Simulation summary

crystal  symmetry  case  functional  remark  conductance per unit width in the ballistic limit [G₀/nm]  area-normalized ballistic conductance [×10¹⁵ S/m²]  (G$_{bal}$/A)/(G$_{bal}$/A)_bulk  electrical conductivity normalized to the bulk value for the same constant relaxation time  ballistic conductance ratio G/G$_{clean}$ (same crystallographic direction)
cubic Cu  Fm-3m  unsupported (111) film with a thickness of 3.1 nm, made, 15 atomic planes, ordered array of 9 N adatoms per nm² on the upper surface, at 300 K, current flow in the [10-1] direction  PBEsol on rescaled r²SCAN geometries  not checked against measurements  33.2  0.833  0.704  0.535  0.708